CAM-B3LYP gives Ti3SnO8 (C222) (remark: doubtful: it includes the strain energy of another functional's geometry) an alloy formation enthalpy from the I41/amd parent compounds TiO2 and SnO2 of 21.12 meV atom⁻¹.